First-principles data

Calculations on cleavage of the Co(CO)2–Cl bond in gas-phase CoCl(CO)2 with ωB97M-V//ωB97X-D3(BJ) (remark: not checked against measurements; the double hybrid and the other functionals disagree) yield a 0 K bond dissociation energy of 3.96 eV.
With CCSD(T)//ωB97X-D3(BJ), we obtain for the gas-phase dissociation AlCl2(NEtMe) → AlCl2 + NEtMe (remark: not checked against measurements) a 0 K bond dissociation energy of 4.06 eV.
With PBE0-D3(BJ)//ωB97X-D3(BJ), we obtain for the gas-phase dissociation CF3Br → CF2Br + F (remark: not checked against measurements) a 0 K bond dissociation energy of 5.05 eV.
With ωB97M-V//ωB97X-D3(BJ), we obtain for the gas-phase dissociation Hf(OMe)4(NHMe2) → Hf(OMe)3(NHMe2) + OCH3 (remark: not checked against measurements) a 0 K bond dissociation energy of 5.16 eV.